compound; system; method; remark; net spin on the atom (in its Voronoi cell) [electrons]
monoclinic HfO2; Ti substitutional on Hf neighboring a Ca substitutional on Hf (TiHf–CaHf), charge -1, spin 1/2, about C1 symmetry, nucleus: Hf with 7 O at 2.02 to 2.28 Å, 2.15 Å from the atom with the most spin; DD-PBE0 on HSE06 geometries; this charge is never the stable one; -0.002